We ran rev-vdW-DF2 on CH3CH2C(O)CHCCHCH* on Ir(211) and found that its shortest C–Ir bond length between adsorbate and surface is 2.00 Å, its shortest O–Ir bond length between adsorbate and surface is 2.11 Å, its longest C-C bond length in the adsorbate is 1.52 Å and its C-O bond length of the adsorbed species is 1.28 Å.